Computed values

Calculations on Cl on O's site in Cs3IO5 (Cmcm) (site 8g at 0.19 0.75 0.25) with DFT-HSE06 yield a (+1/0) level relative to the valence band maximum of 1.53 eV, a (+1/0) level's depth below the conduction band minimum of 2.44 eV, a (0/-1) level relative to the valence band maximum of 2.38 eV and a (0/-1) level's depth below the conduction band minimum of 1.60 eV. With r2SCAN+U, we obtain for the (110) surface of FeSbO2F2 (C2/c) (ending in half a plane of F over half a plane of Fe, F, half a plane of F and SbO, from the bulk band edges) an electron affinity (EA) of 5.51 eV. With r2SCAN+rVV10, we obtain for Ta2CSeS (P3m1) a relaxation strain of the exfoliated layer of 0.0 %, an interlayer distance in the bulk crystal of 8.83 Å and a shortest interlayer contact distance d_min of 3.65 Å. With DFT-r2SCAN, we obtain for a small hole polaron in magnesium orthosilicate (Cmc2_1) an E_trap of 0.96 eV, a level energy relative to the VBM (E − E_VBM) of 2.49 eV, a structural distortion energy ΔE_dist of 1.53 eV and a hopping activation energy E_a of 0.04 eV. With r2SCAN+rVV10, we obtain for ordered SnSe1.5S0.5 (R-3m) a formation energy per atom of -0.45 eV/atom. With DFT-r2SCAN, we obtain for Ba4Zn3Al (001) (Pmm2) (terminated by Ba over Zn and Zn and, on the other side, terminated by Ba over Zn and Al) a surface energy γ̄ (mean of top and bottom surfaces) of 0.36 J/m2 and an average of the principal surface stresses (mean of both faces, tension positive) of 0.8 N/m. Calculations on Sn3BiAs4 (010) (Cmmm) (terminated by Sn2As2 over SnBiAs2 and, on the other side, terminated by SnBiAs2 over Sn2As2) with r2SCAN+rVV10 yield a surface energy γ̄ (mean of top and bottom surfaces) of 0.55 J/m2 and an average of the principal surface stresses (mean of both faces, tension positive) of 1.0 N/m. With DFT-HSE06, we obtain for a S-site vacancy in ordered W0.5Mo0.5SeS (P-6m2) (remark: further charges may be stable) a (0/-1) level relative to the valence band maximum of 1.04 eV and a (0/-1) level's depth below the conduction band minimum of 0.22 eV. Calculations on a neutral Cu-site vacancy in CaCu4P2 (P4_2/mnm) (μ_Cu at the Cu-rich limit) with DFT-r2SCAN yield a formation energy before geometry optimization of 0.59 eV and a change in total magnetic moment of 0.0 μ_B. Calculations on SrZnSbBr (R-3m) with DFT-HSE06 yield a theoretical monolayer band gap of 0.74 eV. Calculations on the (10-10) surface of YAu2Ga (P63/mmc) (ending in half a plane of Ga over YAu2) with DFT-r2SCAN yield an E_surf of 1.23 J/m2. Calculations on interstitial Ga diffusion in strontium titanate (I4/mcm) (tetragonal, charge state +3) with DFT-HSE06 yield a three-dimensional migration energy of 0.39 eV. With DFT-HSE06, we obtain for a P-on-Si substitution neighboring the H interstitial in hafnon (hafnium silicate) a (+2/0) level relative to the valence band maximum of 4.23 eV, a (+2/0) level's depth below the conduction band minimum of 3.01 eV, a (0/-2) level relative to the valence band maximum of 6.00 eV and a (0/-2) level's depth below the conduction band minimum of 1.24 eV. With DFT-HSE06, we obtain for a Cl-on-O substitution in Mg3Al14O24 (Cm) (position 2a, x/a = 0.27, y/b = 0, z/c = 0.63) (remark: further charges may be stable) a (+1/0) level relative to the valence band maximum of 6.35 eV, a (+1/0) level's depth below the conduction band minimum of 0.08 eV, a (0/-1) level relative to the valence band maximum of 6.38 eV and a (0/-1) level's depth below the conduction band minimum of 0.05 eV. Calculations on Ta on Hf's site in monoclinic HfO2 (P21/c) with r2SCAN with HSE06 band edges yield an unpaired-spin count for q = +1 of 0.00, an unpaired-spin count for q = 0 of 1, an unpaired-spin count for q = -1 of 2 and an unpaired-spin count for q = -2 of 1. Calculations on a Mg-on-Cu substitution in delafossite copper aluminum oxide (R-3m) with r2SCAN with HSE06 band edges yield an unpaired-spin count for q = +1 of 0.00, an unpaired-spin count for q = 0 of 1 and an unpaired-spin count for q = -1 of 0.00.